Computed values

AM05 run on γ-VH2 (Fm-3m), Sn substituting for V, 1 in 16 (remark: doubtful: it includes the strain energy of another functional's geometry) finished: ΔE_sub = 6.10 eV
optB88-vdW run on zinc aluminum zirconium nitride Zn3Al2Zr3N8 (No. 8), sulfur on the nitrogen site (site 5 of 6), 1 in 16 (remark: doubtful: it includes the strain energy of another functional's geometry) finished: ΔE_sub = -0.49 eV